Calculated properties

According to r2SCAN with HSE06 band edges, interstitial Co in 4H-SiC [P63mc] has an acceptor ionization energy (0/-1) of 1.84 eV and an E$_{c}$ − ε(0/-1) of 1.30 eV.
At the r2SCAN+rVV10 with HSE06 band edges level, interstitial S in Cd4SeS3 [R3m] shows an ε(+1/0) − E$_{v}$ of 0.25 eV and a donor ionization energy (+1/0) of 1.46 eV.
According to HSE06, an Al dopant on a Zr site (Al$_{\mathrm{Zr}}$) in NaRhZrO$_{4}$ [No. 74] (remark: further charges may be stable) has an acceptor ionization energy (0/-1) of 0.44 eV and an E$_{c}$ − ε(0/-1) of 2.64 eV.
At the r2SCAN+rVV10 with HSE06 band edges level, As on Se's site in beta-InSe [P63/mmc] shows an acceptor ionization energy (0/-1) of 0.04 eV and an E$_{c}$ − ε(0/-1) of 1.16 eV.